Computed values

Crystal, Space group, Method, Result
CePtGa3, I4mm, r²SCAN, Fermi-level DOS projected onto Ce 5d orbitals (per eV per Ce atom) 0.65; Fermi-level DOS projected onto Ce 4f orbitals (per eV per Ce atom) 1.19; Fermi-level DOS projected onto Pt 5d orbitals (per eV per Pt atom) 0.21; Fermi-level DOS projected onto Ga 4s orbitals (per eV per Ga atom) 0.037; Fermi-level DOS projected onto Ga 4p orbitals (per eV per Ga atom) 0.29
hexagonal La5AgPb3, "P6_3/mcm, no. 193", r²SCAN, Fermi-level DOS projected onto La 5d orbitals (per eV per La atom) 0.71; Fermi-level DOS projected onto La 4f orbitals (per eV per La atom) 0.059; Fermi-level DOS projected onto Ag 4d orbitals (per eV per Ag atom) 0.014; Fermi-level DOS projected onto Pb 6s orbitals (per eV per Pb atom) 0.007; Fermi-level DOS projected onto Pb 6p orbitals (per eV per Pb atom) 0.11
monoclinic MgZr3N, "C2/m, no. 12", r²SCAN, Fermi-level DOS projected onto Zr 4d orbitals (per eV per Zr atom) 0.78; Fermi-level DOS projected onto N 2p orbitals (per eV per N atom) 0.085
triclinic Nb3S5, "P1, no. 1", r²SCAN, Fermi-level DOS projected onto Nb 4d orbitals (per eV per Nb atom) 0.11; Fermi-level DOS projected onto S 3p orbitals (per eV per S atom) 0.021
tetragonal YZr2Rh, "P4mm, no. 99", r²SCAN, Fermi-level DOS projected onto Y 4d orbitals (per eV per Y atom) 0.94; Fermi-level DOS projected onto Zr 4d orbitals (per eV per Zr atom) 0.80; Fermi-level DOS projected onto Rh 4d orbitals (per eV per Rh atom) 0.57
Ca2ZnBi2, Ibam, r2SCAN+rVV10, Fermi-level DOS projected onto Ca 3d orbitals (per eV per Ca atom) 0.035; Fermi-level DOS projected onto Zn 3d orbitals (per eV per Zn atom) 0.002; Fermi-level DOS projected onto Bi 6s orbitals (per eV per Bi atom) 0.00; Fermi-level DOS projected onto Bi 6p orbitals (per eV per Bi atom) 0.11
cubic Ti2CoCu, "Fm-3m, no. 225", r²SCAN, Fermi-level DOS projected onto Ti 3d orbitals (per eV per Ti atom) 0.60; Fermi-level DOS projected onto Co 3d orbitals (per eV per Co atom) 0.14; Fermi-level DOS projected onto Cu 3d orbitals (per eV per Cu atom) 0.093
CeMnAl2, Cmcm, r²SCAN, Fermi-level DOS projected onto Ce 5d orbitals (per eV per Ce atom) 0.19; Fermi-level DOS projected onto Ce 4f orbitals (per eV per Ce atom) 0.32; Fermi-level DOS projected onto Mn 3d orbitals (per eV per Mn atom) 0.26; Fermi-level DOS projected onto Al 3p orbitals (per eV per Al atom) 0.093
monoclinic BaRhZn3, "C2/m, no. 12", r²SCAN, Fermi-level DOS projected onto Ba 5d orbitals (per eV per Ba atom) 0.76; Fermi-level DOS projected onto Rh 4d orbitals (per eV per Rh atom) 0.55; Fermi-level DOS projected onto Zn 3d orbitals (per eV per Zn atom) 0.011
monoclinic Ba2Sn2Sb2As, "C2/m, no. 12", r2SCAN+rVV10, Fermi-level DOS projected onto Ba 5d orbitals (per eV per Ba atom) 0.12; Fermi-level DOS projected onto Sn 5s orbitals (per eV per Sn atom) 0.078; Fermi-level DOS projected onto Sn 5p orbitals (per eV per Sn atom) 0.14; Fermi-level DOS projected onto Sb 5s orbitals (per eV per Sb atom) 0.008; Fermi-level DOS projected onto Sb 5p orbitals (per eV per Sb atom) 0.43; Fermi-level DOS projected onto As 4s orbitals (per eV per As atom) 0.011
monoclinic Ca4Ag2Au5, "P2/m, no. 10", r²SCAN, Fermi-level DOS projected onto Ca 3d orbitals (per eV per Ca atom) 0.30; Fermi-level DOS projected onto Ag 4d orbitals (per eV per Ag atom) 0.033; Fermi-level DOS projected onto Au 5d orbitals (per eV per Au atom) 0.041
trigonal La3N2S, "P-3m1, no. 164", r²SCAN, Fermi-level DOS projected onto La 5d orbitals (per eV per La atom) 0.36; Fermi-level DOS projected onto La 4f orbitals (per eV per La atom) 0.045; Fermi-level DOS projected onto N 2p orbitals (per eV per N atom) 0.026; Fermi-level DOS projected onto S 3p orbitals (per eV per S atom) 0.032
triclinic In6GaSn, "P-1, no. 2", r²SCAN, Fermi-level DOS projected onto In 5s orbitals (per eV per In atom) 0.10; Fermi-level DOS projected onto In 5p orbitals (per eV per In atom) 0.29; Fermi-level DOS projected onto Ga 4s orbitals (per eV per Ga atom) 0.086; Fermi-level DOS projected onto Ga 4p orbitals (per eV per Ga atom) 0.34; Fermi-level DOS projected onto Sn 5s orbitals (per eV per Sn atom) 0.072; Fermi-level DOS projected onto Sn 5p orbitals (per eV per Sn atom) 0.43
tetragonal ScPd14Au, "P4/mmm, no. 123", r²SCAN, Fermi-level DOS projected onto Sc 3d orbitals (per eV per Sc atom) 0.095; Fermi-level DOS projected onto Pd 4d orbitals (per eV per Pd atom) 1.33; Fermi-level DOS projected onto Au 5d orbitals (per eV per Au atom) 0.22
Hf3VC2As2, P3m1, r²SCAN, Fermi-level DOS projected onto Hf 5d orbitals (per eV per Hf atom) 0.43; Fermi-level DOS projected onto V 3d orbitals (per eV per V atom) 1.01; Fermi-level DOS projected onto C 2p orbitals (per eV per C atom) 0.086; Fermi-level DOS projected onto As 4s orbitals (per eV per As atom) 0.011; Fermi-level DOS projected onto As 4p orbitals (per eV per As atom) 0.25
orthorhombic LuRuB2, "Pnma, no. 62", r²SCAN, Fermi-level DOS projected onto Lu 5d orbitals (per eV per Lu atom) 0.38; Fermi-level DOS projected onto Lu 4f orbitals (per eV per Lu atom) 0.016; Fermi-level DOS projected onto Ru 4d orbitals (per eV per Ru atom) 1.19; Fermi-level DOS projected onto B 2p orbitals (per eV per B atom) 0.29